Simulation summary

Crystal & Space group & Theory & Result \\
\hline
In4PbBi3 & I4/mcm & r2SCAN meta-GGA & net magnetic moment 0.00 μB/atom \\
rhombohedral Sr2Ca(PO4)2 & R-3m, no. 166 & HSE06 hybrid DFT & formation energy -2.99 eV/atom \\
CrB-type HfAl & - & r2SCAN meta-GGA & shear modulus 82 GPa; Young's modulus 201 GPa \\
orthorhombic In3AsS2 & Immm, no. 71 & r2SCAN meta-GGA & density 5.96 g/cm³; energy above competing phases 109 meV/atom; cohesive energy 3.14 eV/atom; states at Fermi level 0.25 per eV per atom \\